Simulation summary

Hf2ZrTiN4 (11-20) surface (R-3m), 7.9 Å thick film
functional: r2SCAN+rVV10
density of states within about 0.2 eV of the Fermi level: 0.504 states/eV per atom

RuCoAl (Cmcm)
functional: DFT-PBEsol
density of states within about 0.2 eV of the Fermi level: 0.946 states/eV per atom
spin polarisation near the Fermi level: -16.42 %
largest spin moment on one atom: 1.528 μB

CsRbPb2Bi2 (Imm2)
functional: DFT-PBEsol
density of states within about 0.2 eV of the Fermi level: 0.190 states/eV per atom
shear modulus (Hill average): 8.94 GPa
Young's modulus (Hill average): 21.58 GPa
Poisson's ratio (Hill average): 0.207
longitudinal speed of sound in a polycrystal: 1.789 km/s
transverse speed of sound in a polycrystal: 1.087 km/s

MgMnGe, (100) film, about 8 Å thick, with In for the outermost Mg
functional: DFT-PBEsol
density of states within about 0.2 eV of the Fermi level: 0.628 states/eV per atom
spin polarisation near the Fermi level: -1.40 %
largest spin moment on one atom: 2.800 μB

ThCr2Si2-type NpFe2Ge2 (100) surface, 4.0 Å thick film
functional: DFT-PBEsol
remark: doubtful
density of states within about 0.2 eV of the Fermi level: 1.015 states/eV per atom
spin polarisation near the Fermi level: 46.36 %
largest spin moment on one atom: 1.248 μB

Y2ZnIn (Fm-3m), (110) surface, 12.8 Å film
functional: hybrid DFT (HSE06)
remark: doubtful
density of states within about 0.2 eV of the Fermi level: 0.801 states/eV per atom

TaNb4Mn5 (101) surface (P4/mmm), 8.9 Å thick film
functional: r2SCAN+SOC
density of states within about 0.2 eV of the Fermi level: 0.650 states/eV per atom

ScAu8Ga2 (001) surface (C2/m), 6.5 Å thick film
functional: DFT (r2SCAN)
density of states within about 0.2 eV of the Fermi level: 0.353 states/eV per atom